Simulation summary

Formula; Case; Theory; Remark; Activation energy from the adsorbed reactant [eV]; Reverse reaction barrier with respect to separately adsorbed products [eV]
breakdown of RuCl₂(CO)₂* into RuCl₂(CO)* and CO* on an Ru(0001) surface carrying a preadsorbed I layer of 4.9 atoms per nm²; slab area 1.02 × 10⁻¹⁴ cm² per cell; RPBE//rev-vdW-DF2; the barrier may be too low, as DFT didn't follow the whole path; 1.00; 2.09